B20 PtAl, Al-site Ga, site fraction 1/16 | PBE | substitutional energy: 0.84 eV